First-principles data

Q: What does r2SCAN+rVV10 give for an unsupported (111) nanosheet comprising 3 cationic layers of orthorhombic Pca21-Hf0.5Zr0.5O2 (adsorbed OH⁻/H⁺ pairs at 1 per 45 Å² (anion on the positive face, cation on the negative), alternately stacked Hf and Zr planes, polar direction parallel to c) (remark: not checked against measurements)?
A: The mean bond length of oxygen with 2 cation neighbours on the negatively polarised face is 2.00 Å, the average net Bader charge of O with 2 cation neighbors at the P− surface is -1.27 e, the mean bond length of oxygen with 3 cation neighbours on the negatively polarised face is 2.15 Å, the average net Bader charge of O with 3 cation neighbors at the P− surface is -1.34 e, the mean bond length of oxygen with 4 cation neighbours on the negatively polarised face is 2.18 Å and the average net Bader charge of O with 4 cation neighbors at the P− surface is -1.33 e.

Q: What does r2SCAN+rVV10 give for an unsupported (010) nanosheet comprising 6 cationic layers of orthorhombic Pca21-ZrO2 (polar axis [001], H2O-covered surfaces (1 H2O/27 Å² each)) (remark: not checked against measurements)?
A: The mean d(M–O_2c) at the surface is 1.98 Å, the average Bader charge on surface O atoms bonded to 2 cations is -1.22 e, the mean d(M–O_4c) at the surface is 2.21 Å, the average Bader charge on surface O atoms bonded to 4 cations is -1.37 e, the avg. M–OH bond length (surface OH, bound to 1 cation) is 2.05 Å and the mean Bader charge q_B of surface OH ligands bound to 1 metal centre is -0.67 e.